First-principles data

* scheelite strontium tungstate: DFT (r2SCAN) magnetic moment per atom 0.00 μ_B/atom
* Cs3MnBr5 (space group P63/mcm): r²SCAN+rVV10 magnetic moment per atom 0.00 μ_B/atom
* CsAuS3 (space group P21/c): DFT-PBEsol magnetic moment per atom 0.00 μ_B/atom
* BiZr2Te (space group P-6m2): DFT (r2SCAN) magnetic moment per atom 0.17 μ_B/atom
* alpha-LiSiON: DFT (r2SCAN) magnetic moment per atom 0.00 μ_B/atom
* Fe3CoPt2 (space group P4/mmm): DFT-PBE magnetic moment per atom 0.71 μ_B/atom
* CoOF (cobalt oxyfluoride) (space group P3m1): r²SCAN+rVV10 magnetic moment per atom 0.00 μ_B/atom
* MnAcGe (space group P63/mmc): DFT (r2SCAN) magnetic moment per atom 0.00 μ_B/atom
* SrFeSn2O6 (space group P63/mcm): r²SCAN+U magnetic moment per atom 0.00 μ_B/atom
* AuTe2Br (space group Cmcm): r²SCAN+D4 magnetic moment per atom 0.00 μ_B/atom
* BePr2Sb4 (space group P-4m2): r²SCAN+rVV10 (remark: 4f moments left out) magnetic moment per atom 0.00 μ_B/atom
* BeGdB (space group P63/mmc): DFT (r2SCAN) magnetic moment per atom 2.47 μ_B/atom
* CdPd2Zr (space group Fm-3m): DFT (r2SCAN) magnetic moment per atom 0.00 μ_B/atom
* GaCaGeH (space group P3m1): r²SCANh magnetic moment per atom 0.00 μ_B/atom
* NiLaSb (space group P63/mmc): DFT (r2SCAN) magnetic moment per atom 0.00 μ_B/atom
* FeMoO4 (iron(II) molybdate) (space group P2/c): r²SCAN+U magnetic moment per atom 0.00 μ_B/atom